Q: What does HSE06 give for Pu2Rh2In (P4/mbm) (+2.4% uniaxial strain along [100], other dimensions held)?
A: The magnetization M is 2.03 μ_B/atom.

Task: estimate the PBEsol result for Ir3Fe3Pd (Cmcm) (at 9 GPa).
Answer: magnetization M 0.00 μ_B/atom

Task: estimate the r²SCAN result for Ti3Cu4 (I4/mmm).
Answer: magnetization M 0.07 μ_B/atom

Task: estimate the SCAN result for ZnNi2Br6 (P-31m) (on the lattice of CdNi2Br6).
Answer: magnetization M 0.44 μ_B/atom

Q: What does r²SCAN give for Co7Cu (Fm-3m)?
A: The magnetization M is 1.60 μ_B/atom.

Task: estimate the WC result for Fe14CoNi (I4/mmm).
Answer: magnetization M 2.15 μ_B/atom

Task: estimate the HSE06 result for Mg2LaSmCu4 (P-6m2) (+1% uniaxial strain along [0001], other dimensions held).
Answer: magnetization M 0.77 μ_B/atom

Task: estimate the BEEF-vdW result for K2NiPbO4 (P2/m).
Answer: magnetization M 0.25 μ_B/atom